First-principles data

Task: estimate the ωB97M-V/SMD//B3LYP-D4 result for Si–Ge bond cleavage in Si(OH)<sub>3</sub>-GeH<sub>3</sub> (a cluster model of SiGe) by F⁻ in aqueous solution (3 additional explicit H₂O, etchant at 1 mol L⁻¹, associative reaction path) (remark: this method missed its lab check).
Answer: Gibbs energy of the product complex relative to the separated reactants (25 °C) -68.0 kJ/mol

Task: estimate the LAK + Landauer transport result for the fcc aluminum (111) junction containing 3.2 oxygen atoms per square nanometre at the interface (written bottom/top, close-packed rows ∥, the two leads aligned with each other) (remark: the same calculation in r2SCAN missed its lab check on sharp joins of pure metals; an idealized interface).
Answer: specific resistance 0.252 fΩ m², mean electron reflection probability 25.7 % and Landauer conductance per area 1.021 ×10¹⁵ S/m²

Task: estimate the rev-vdW-DF2 result for hexafluorobutadiene adsorbed on bare NiAl(110) (molecular adsorption, coverage 1.08 nm⁻²) (remark: the same calculation in r2SCAN+rVV10 missed its lab check; at best metastable, as a reacted form is lower in r2SCAN+rVV10).
Answer: adsorption energy (negative if bound) -0.40 eV

Q: What does r2SCAN+rVV10 give for •Si≡(Ge,O,Si) dangling bond near the interface of the HfO<sub>2</sub>/SiO<sub>2</sub>/Si<sub>0.75</sub>Ge<sub>0.25</sub>(001) stack with the Si<sub>0.75</sub>Ge<sub>0.25</sub> strained to Si (0.6 Å into the Si0.75Ge0.25 from interface 1, the upper (001) face of Si0.75Ge0.25 against SiO2, total charge 0, reaction: Si• + NH3 → Si-NH2 + H) (remark: one path at one site in one model; the bonds that change differ from those named; the released atom ends up bonded, not free; the products have a lower arrangement; not checked against measurements)?
A: The reverse barrier is 0.23 eV.

Task: estimate the PBE0-D3(BJ) on r2SCAN+rVV10 geometries result for one H2 molecule in HfSiO<sub>4</sub> glass (remark: not checked against measurements; a learned potential made the glass).
Answer: solution energy at the lowest site (from the free gas, negative if bound, median over 5 cells) -0.19 eV

Task: estimate the r²SCAN result for wurtzite AlN with B on 16.7% of the cation sites and Gd on 16.7% of the cation sites (stress-free, one quasi-random Al32B8Gd8N48 cell, single domain) (remark: the same calculation in r2SCAN+rVV10 missed its lab check).
Answer: piezoelectric constant d33 8.6 pm/V, piezoelectric constant d31 -3.9 pm/V, piezoelectric constant d15 -4.0 pm/V and piezoelectric constant d33,f of a clamped film (along c) 5.43 pm/V

Task: estimate the HSE result for P on O's site in wurtzite ZnO in P63mc (charge 0, spin 1/2, about C1 symmetry, nucleus: O with 4 Zn at 1.96 to 1.98 Å, 3.29 Å from the atom with the most spin).
Answer: net p spin on the atom (in its PAW sphere) 0.022 electrons

Task: estimate the CCSD(T)//PBE0-D3(BJ) result for the gas-phase reaction Ga(dmp) → Ga + dmp (dmp: 3-dimethylaminopropyl) (remark: not checked against measurements).
Answer: bond dissociation enthalpy at 298 K 292.5 kJ/mol

Q: What does r²SCAN give for an O atom (neighbours Ga at 1.87 Å (which has 4 O), In at 2.17 Å (5 O), In at 2.20 Å (5 O), Zn at 2.36 Å (4 O)) in amorphous InGaZnO<sub>4</sub> quenched at 3 K/ps (undefected host, quenched structure no. 3) (remark: not checked against measurements; a learned potential made the glass)?
A: The initial-state O 1s binding-energy shift (relative to its element's mean in the defect-free film) is -0.03 eV.

Task: estimate the HSE06 on r2SCAN geometries result for an O atom (bonded to 3 In and 1 Zn; 2.80 Å from the defect) at interstitial H (charge +1; as a hydroxyl; nearest metals Ga at 2.5 Å, Zn at 2.5 Å, Zn at 2.6 Å, Zn at 2.7 Å and In at 2.8 Å) in amorphous 1:1:4 indium-gallium-zinc oxide (remark: such values missed their lab check; a learned potential made the glass).
Answer: quadrupole coupling C_Q of ¹⁷O -2.37 MHz

Task: estimate the CCSD(T)//ωB97X-D3(BJ) result for gaseous V(vinyl)Cl3 (name: trichloro(vinyl)vanadium) (remark: not checked against measurements; a large triples correction).
Answer: vertical ionization energy 8.55 eV, vertical electron affinity 2.85 eV, adiabatic electron affinity 3.28 eV and anion vertical detachment energy 3.71 eV

Task: estimate the r²SCAN result for an In atom (bonded to 6 O; 3.17 Å from the defect) at an O vacancy holding two H (charge 0; as two H on metals; the missing O was bonded to 2 In and 1 Zn; nearest metals In at 2.1 Å, In at 2.1 Å, Zn at 2.2 Å, In at 3.2 Å and Zn at 3.2 Å) in amorphous In-Ga-Zn oxide (In:Ga:Zn = 5:1:3) (remark: such values missed their lab check, which had only other elements; a learned potential made the glass).
Answer: quadrupole coupling C_Q of ¹¹⁵In 78 MHz and field-gradient asymmetry η 0.72